Task: estimate the r2SCAN meta-GGA result for trigonal Ni2 Pt3 Ru1 [No. 156].
Answer: calculated band gap 0.00 eV